Calculated properties

| crystal | symmetry | case | functional | remark | result |
|---|---|---|---|---|---|
| In7GaSe5S3 | #156 | aluminum substitutional on indium (site 1 of 7), 14.3% Al | LDA | - | calculated widest gap near the Fermi level 0.469 eV; calculated gap between filled and empty levels 0.469 eV |
| Rb2OsF6 | #225 | (111) facet, 14.9 Å film | HSE | - | largest spin moment on one atom 1.247 μB |
| La9Co2Sn3 | #164 | neutral vacant lanthanum site (14-fold site), 28-atom cell | HSE | - | density of states within about 0.4 eV of the Fermi level 0.702 states/eV per atom |
| BaIn4Ga3 | P4/mmm | neutral In vacancy, 32-atom cell | r²SCAN | - | mean outward shift of the defect site's first shell of neighbours -0.092 Å; largest shift of a host atom 0.157 Å |
| Nb2Co3Zn2 | #166 | - | GGA-PBEsol | - | density of states within about 0.2 eV of the Fermi level 0.502 states/eV per atom; spin polarisation near the Fermi level 19.05 %; largest spin moment on one atom 0.852 μB |
| ScAuSnS2Se | #63 | arsenic substitutional on selenium, 1 in 6 | r²SCAN | - | substitution energy 1.47 eV |
| MnCu2Zn6 | C2/m | (100) surface, 10.5 Å film | r²SCAN | not the ground state | surface energy 1.23 J/m2 |
| TaRhCuGa | #216 | (110) facet, 10.8 Å film | SevenNet-l3i5+D3(BJ) (machine-learned potential) | - | surface energy 2.06 J/m2 |